Simulation summary

With LDA, we obtain for tetragonal Sr2MnCoO6 [P4/mmm, #123] ((100) biaxial strain, ε = -2.4%) a lattice parameter c of 7.371 Å, a ρ of 6.294 g/cc, a ⟨d_NN⟩ of 1.984 Å, a minimum first-shell coordination distance d_min of Mn of 1.813 Å, a maximum first-shell bond length around manganese of 1.901 Å and a strain along the (100) plane normal of 2.346 %.

With LDA, we obtain for rhombohedral HfZr4CN4 [R-3m, #166] (+1.5% axial strain in the [0001] direction) an average transverse strain of -0.430 %.

With PBE, we obtain for trigonal strontium cerate [P3m1, #156] a V/N of 15.7 Å3/atom.

Calculations on hexagonal TiCu [P-6m2, #187] (under 4.5 GPa pressure) with LDA yield a theoretical band gap of 0.00 eV.